DFT results

Q: What does DFT (r2SCAN) give for La2Rh4AlGe3 (P-4m2)?
A: The quadrupole coupling size (Al) is 3.47 MHz and the highest NQR line (Al) is 1.04 MHz.